Formula  Symmetry  System  Functional  Result
A-type La2O3  -  at p = 6 GPa  DFT-PBEsol  change in volume -4.594 %
monoclinic I1 P1 Sn1  Cm, monoclinic  -  DFT-PBEsol  lattice constant a 13.10 Å; lattice constant b 7.762 Å; lattice constant c 9.119 Å; density 5.055 g/cm³; mean distance to the nearest neighbour 2.696 Å; β of the conventional cell 128.4 °
monoclinic Ag2 In2 Sn1  Cm, monoclinic  under biaxial strain of +2% in the (100) plane  DFT (LDA)  calculated band gap 0.00 eV
tetragonal Al1 Ga1 P2  P-4m2, tetragonal  in the GaAlAs2 lattice  SevenNet-l3i5 (machine-learned potential)  lowest optical phonon at the zone centre (negative if imaginary) 140.7 cm⁻¹